| Crystal | Case | Method | Remark | Log10 of the Eyring rate per bond in s⁻¹ (80 °C, 1 mol/L of preassociated etchant) | Log10 of the Eyring rate per bond in s⁻¹ (160 °C, 1 mol/L of preassociated etchant) |
|---|---|---|---|---|---|
| aqueous cleavage of the Si-O bond of Si(OH)2-O in the ring Si(OH)2O(SiH2O)4 (a cluster model of SiO2) by HF with H3PO4 | microsolvated by 3 additional H2O, c(preassociated etchant) = 1 mol/L, associative path | ωB97M-V/C-PCM//B3LYP-D4 | this method missed its lab check; the change with temperature is unreliable | 4.2 | 3.7 |